With r2SCAN+rVV10, we obtain for Y₆Ir₂Te₃Se in C2/m, monoclinic an E_f of -1.4 eV per atom. With r2SCAN+rVV10, we obtain for LiInBr₄ in P4̄2c, tetragonal an E_f of -1.2 eV per atom. With DFT (r2SCAN), we obtain for Ba₃YIr₂O₉ in P3̄m1, trigonal an E_f of -2.4 eV per atom. With DFT (r2SCAN), we obtain for NbCu₂ in P6/mmm, hexagonal an E_f of 0.0 eV per atom. With r2SCAN+rVV10, we obtain for Sr₂CeNpAs₄ in P2/m, monoclinic an E_f of -1.4 eV per atom. With DFT (r2SCAN), we obtain for Sc₆Fe₂Au in Immm, orthorhombic an E_f of -0.2 eV per atom. With DFT (r2SCAN), we obtain for Ba₃Ti₄Nb₄O₂₁ in C2/c, monoclinic an E_f of -3.2 eV per atom. Calculations on HfRh6Sb in P4/mmm with DFT (r2SCAN) yield an E_f of -0.5 eV per atom.